First-principles data

According to r2SCAN+U+rVV10, cobalt(III) phosphate (CoPO₄) (Cc) has a theoretical direct band gap of 1.73 eV.

At the r2SCAN level, a (101̄0)-oriented surface of intermetallic Mn₄Co₃ (R3̄) shows a work function of 4.2 eV.

According to r2SCAN, the scandium hafnium silicide ScHfSi₂ (P2₁/m) has a net magnetization of 0.0 μ_B/atom.

At the r2SCAN level, the (001) surface of Ni4GeB (P21/m) (no spin) shows a work function of 4.6 eV.

According to r2SCAN, the calcium palladium silicide CaPd₂Si₂ (I4/mmm) has a net magnetization of 0.0 μ_B/atom.

According to r2SCAN, SbO2 (Pna21) has a bulk elastic modulus of 106 GPa. In the lab, it shows a bulk modulus of 143 GPa (α).

According to r2SCAN+U, Ba₂MnTeO₆ (Fm3̄m) has a calculated density of 6.59 g/cm³ and a formation energy with respect to competing phases of -52 meV atom⁻¹.

At the HSE06 level, the sodium lanthanum titanium oxide Na₂La₂Ti₃O₁₀ (I4/mmm) shows a theoretical direct band gap of 3.82 eV and a theoretical band gap in the presence of spin-orbit coupling of 3.65 eV. In the lab, it shows a band gap of 3.5 eV (powder).

At the r2SCAN level, a (221)-oriented surface of lanthanum magnesium hydride LaMg₃H₈ (Pm3̄m) (remark: perhaps lowered by a distortion) shows an E_surf of 0.4 J/m2.

According to r2SCAN+U, LiFeOF₂ (C2/c) has a maximum magnetic moment on an individual atom of 4.03 Bohr magnetons, a net magnetization of 0.00 T and a magnetic energy difference ΔE = E_other − EFM (lowest-energy other order) of -22 meV per magnetic atom.

At the r2SCAN level, NH₄CaCl₃ (Pmc2₁) shows a volume of 16 A^3/atom.

According to PBEsol+DMFT at 600 K, paramagnetic, Sc2TiN3 (C2/m) has an effective mass enhancement from dynamical mean-field theory of 1.10, a DMFT Sommerfeld coefficient Cel/T per formula unit of 3.5 mJ/(mol K²), an instantaneous local moment (DFT+DMFT) of 1.358 Bohr magnetons, a long-lived local magnetic moment (DMFT) of 0.08 Bohr magnetons and a gap in the paramagnetic DMFT spectral function of 0.0 eV.